Simulation summary

MgMnS4 (space group #14) by time-dependent LDA -> main peak position of the TDDFT energy-loss function 20.0 eV
Li2Al (space group Cmcm) by DFT (r2SCAN) -> width of the transparency window above the lowest plasmon 0.00 eV, width of the hyperbolic energy window 0.00 eV, chroma C* 3, CIELAB lightness 79, a* (CIE 1976 L*a*b*) 2, CIE b* -2
Chevrel phase LiMo6Se8 (space group #148) by DFT (r2SCAN) -> calculated energy band gap 0.00 eV [measured: band gap 0 eV (a metal, no gap)]
In2Sn2Sr (space group #12) by DFT (r2SCAN) -> V/N 29.3 Å3/atom